DFT results

In5N3As2 (space group R-3m), P substituting for N (site 1 of 2), 16.7% P
functional: GGA-PBEsol
lattice constant a: 3.529 Å
lattice constant c: 47.61 Å
mean distance from the doped site to its 6 nearest neighbours: 2.652 Å
change in volume per atom: 4.798 %